First-principles data

compound; space group; method; result
YPd2In; Fm-3m; GGA-PBEsol; bulk modulus K 119 GPa
NaPa3O8; C2/m, No. 12; r²SCAN+rVV10; static dielectric constant ε0 22.7
Ra2IrH4; Immm, No. 71; r²SCAN; E_form -0.49 eV/atom
Na2Li4Br3Cl3; Cm; GGA-PBEsol; E_form -1.68 eV/atom